{"formula": "SnRhNiLaSb", "sg": "P4/nmm", "xc": "DFT (r2SCAN)", "electrons per atom (filled shells, La 5d)": 2.2, "band centre from the Fermi level (filled shells, La 5d) [eV]": -2.63, "electrons per atom (filled shells, La 4f)": 0.2, "band centre from the Fermi level (filled shells, La 4f) [eV]": -1.78, "electrons per atom (filled shells, Ni 3d)": 8.9, "band centre from the Fermi level (filled shells, Ni 3d) [eV]": -2.10}